{"formula": "amorphous gallium-zinc oxide (1:5 Ga:Zn)", "case": "Zn atom (bonded to 4 O; 2.88 Å from the defect) at an O vacancy holding two H (charge 0; as two H on metals; the missing O was bonded to 4 Zn; nearest metals Zn at 1.7 Å, Zn at 1.8 Å, Zn at 2.8 Å, Zn at 2.9 Å and Zn at 3.7 Å)", "xc": "HSE06 on r2SCAN geometries", "remark": "such values missed their lab check; a learned potential made the glass", "quadrupole coupling C_Q of ⁶⁷Zn [MHz]": 38.4}
{"formula": "amorphous form of InGaZnO4", "case": "Zn atom (neighbours O at 1.97, 1.97, 1.97 and 1.99 Å; nearest metal Ga at 2.95 Å; 2.4 Å from the defect) at interstitial H (charge +1; as a hydroxyl; nearest metals Ga at 2.3 Å, Zn at 2.4 Å, Zn at 2.6 Å, In at 2.8 Å and In at 2.8 Å)", "xc": "LAK on r2SCAN geometries", "remark": "such values missed their lab check; a learned potential made the glass; includes a lasting rearrangement of the glass", "quadrupole coupling C_Q of ⁶⁷Zn [MHz]": 43.6, "field-gradient asymmetry η": 0.12}